r2SCAN gives tetragonal Hf4Pd (I4/mmm, No. 139) (in the unit cell of Ti4Pd) (remark: without LO-TO splitting) a highest zone-center phonon frequency of 210 cm-1.
PBEsol predicts that orthorhombic TaTiSi (Cmcm, No. 63) (remark: without LO-TO splitting) has a highest zone-center phonon frequency of 468 cm-1.
PBEsol gives monoclinic Ti3N4 (C2/m, No. 12) (remark: without LO-TO splitting) a highest zone-center phonon frequency of 769 cm-1.
PBEsol predicts that tetragonal LiZnPO4 (I-4, No. 82) (remark: without LO-TO splitting) has a highest zone-center phonon frequency of 1005 cm-1.
HSE06 predicts that WC-type TaC (shear strain of +3.38% between the [11-20] and [1-100] directions) (remark: without LO-TO splitting) has a highest zone-center phonon frequency of 518 cm-1.
r2SCAN gives rutile VO2 (P42/mnm) (remark: without LO-TO splitting) a highest zone-center phonon frequency of 645 cm-1. When VO2 (low-temperature phase, P21/c) is measured, the highest zone-centre phonon is 710 cm⁻¹ (infrared-active, E perpendicular to a_m, infrared spectroscopy).
PBEsol gives rhombohedral Cd4Zn3S5Te2 (R3m, No. 160) (under an applied pressure of 4.5 GPa) (remark: without LO-TO splitting) a highest zone-center phonon frequency of 342 cm-1.
LDA gives tetragonal ScZn2Si (P4/mmm, No. 123) (remark: without LO-TO splitting) a highest zone-center phonon frequency of 352 cm-1.
rVV10 predicts that rhombohedral SnGeBi2Te5 (R3m, No. 160) (+0.8% [1-100] uniaxial strain) (remark: without LO-TO splitting) has a highest zone-center phonon frequency of 160 cm-1.
HSE06 gives Mn2B (I4/mcm) (remark: without LO-TO splitting) a highest zone-center phonon frequency of 634 cm-1.
PBEsol predicts that V3B4 (Immm) (+1% uniaxial strain along [100]) (remark: without LO-TO splitting) has a highest zone-center phonon frequency of 916 cm-1.
PBEsol predicts that rhombohedral V2CuC (R3m, No. 160) (remark: without LO-TO splitting) has a highest zone-center phonon frequency of 752 cm-1.
PBEsol gives LaO2 (Amm2) (remark: without LO-TO splitting) a highest zone-center phonon frequency of 853 cm-1.
PET-OMat-S (machine-learned potential) predicts that tetragonal MgAg2SnS4 (P-42m, No. 111) (-1% (001) biaxial strain) (remark: without LO-TO splitting) has a highest zone-center phonon frequency of 333 cm-1.
r2SCAN gives HfPd6Cd (P4/mmm) (remark: without LO-TO splitting) a highest zone-center phonon frequency of 195 cm-1.
r2SCAN predicts that trigonal In7Sb2 (P-31m, No. 162) (remark: without LO-TO splitting) has a highest zone-center phonon frequency of 94 cm-1.
rVV10 predicts that monoclinic I2Br (C2, No. 5) (+2% [010] uniaxial strain) (remark: without LO-TO splitting) has a highest zone-center phonon frequency of 158 cm-1.
PBEsol predicts that orthorhombic Ti3TaIr2 (Cmmm, No. 65) (remark: without LO-TO splitting) has a highest zone-center phonon frequency of 295 cm-1.
PBEsol predicts that Cd2HgZnSe3S (Pmm2) (-1.2% biaxial strain in the (001) plane) (remark: without LO-TO splitting) has a highest zone-center phonon frequency of 270 cm-1.
r2SCAN gives tetragonal AlB4N5 (I-4m2, No. 119) (+2% [110] uniaxial strain) (remark: without LO-TO splitting) a highest zone-center phonon frequency of 1199 cm-1.
HSE06 gives tetragonal Ca4Ag (I4/m, No. 87) (remark: without LO-TO splitting) a highest zone-center phonon frequency of 166 cm-1.
PET-MAD-S 1.6 (machine-learned potential) predicts that GeSi6C (P3m1) (+1.5% biaxial strain in the (0001) plane, other dimensions held) (remark: without LO-TO splitting) has a highest zone-center phonon frequency of 656 cm-1.
PBEsol predicts that hexagonal Zn4Pt2GaSi (P-6m2, No. 187) (remark: without LO-TO splitting) has a highest zone-center phonon frequency of 316 cm-1.
r2SCAN gives orthorhombic ScHf4Ti (Amm2, No. 38) (+2.4% (100) biaxial strain) (remark: without LO-TO splitting) a highest zone-center phonon frequency of 217 cm-1.